According to RPBE on r2SCAN+rVV10 geometries, the Ir(111)/Pca2_1-Hf0.5Zr0.5O2(111)/Ir(111) junction in short circuit (6 cation planes thick, ordered alloy, fcc Ir strained to fit the film, abrupt single-domain model, polarization counted from cubic fluorite, with 1/2 O added for each outermost cation at its top interface) (remark: not checked against measurements) has an interface-averaged electron Schottky barrier in the up-polarized state minus that in the down-polarized state of -0.17 eV and a [E(P↑) − E(P↓)]/A of -0.42 J/m².
According to PBEsol on r2SCAN+rVV10 geometries, a shorted capacitor of wurtzite Al0.67Sc0.33N (0001) on Pt(111) and under Zr-ended ZrN(111) (8 cation planes thick, ordered alloy with zigzag chains of the rarer cation, fcc Pt and rock-salt ZrN strained to fit the film, abrupt single-domain model) (remark: not checked against measurements; a band edge may be pinned at the Fermi level) has an interface-averaged electron Schottky barrier in the up-polarized state minus that in the down-polarized state of -0.56 eV.
According to TASK on r2SCAN+rVV10 geometries, a polar Pca2_1 Hf0.5Zr0.5O2(001) slab between the N faces of two TiN(111) electrodes shorted together (8 cation planes thick, ordered alloy, rock-salt TiN strained to fit the film, abrupt single-domain model, polarization counted from cubic fluorite, with 1/2 O added and 1/2 H added for each outermost cation at its top interface) (remark: not checked against measurements; an electrode reconstructed) has an interface-averaged electron Schottky barrier in the up-polarized state minus that in the down-polarized state of -1.68 eV.
At the LDA on r2SCAN+rVV10 geometries level, a short-circuited TiN(111)/Al0.67Sc0.33N(0001)/TiN(111) capacitor with a wurtzite film and Ti-terminated electrodes (8 cation planes thick, ordered alloy with zigzag chains of the rarer cation, rock-salt TiN strained to fit the film, single domain, with In in place of all the outermost cations at its top interface) (remark: not checked against measurements; the electrode is strained by up to 5.6%; an interface reacted) shows an interface-averaged electron Schottky barrier in the up-polarized state minus that in the down-polarized state of -0.86 eV and a [E(P↑) − E(P↓)]/A of -2.33 J/m².
According to LDA on r2SCAN+rVV10 geometries, a shorted capacitor of polar (Pca21) Hf0.5Zr0.5O2 (001) on Ti-ended TiN(111) and under Ta(110) (8 cation planes thick, ordered alloy, rock-salt TiN and bcc Ta strained to fit the film, abrupt single-domain model, polarization counted from cubic fluorite) (remark: not checked against measurements) has an interface-averaged electron Schottky barrier in the up-polarized state minus that in the down-polarized state of 0.53 eV and a [E(P↑) − E(P↓)]/A of -0.04 J/m².
According to PBEsol on r2SCAN+rVV10 geometries, a shorted capacitor of polar (Pca21) ZrO2 (001) between W(110) electrodes (8 cation planes thick, bcc W strained to fit the film, abrupt single-domain model, polarization counted from cubic fluorite, with 1/2 O removed for each outermost cation at its top interface) (remark: not checked against measurements) has an interface-averaged electron Schottky barrier in the up-polarized state minus that in the down-polarized state of -0.18 eV and a [E(P↑) − E(P↓)]/A of 0.19 J/m².
According to TASK on r2SCAN+rVV10 geometries, a shorted Pt(111)/w-Al0.67Sc0.33N(0001)/Au(111) stack, listed bottom/film/top (8 cation planes thick, ordered alloy with zigzag chains of the rarer cation, fcc Pt and fcc Au strained to fit the film, abrupt single-domain model) (remark: not checked against measurements) has an interface-averaged electron Schottky barrier in the up-polarized state minus that in the down-polarized state of -0.71 eV.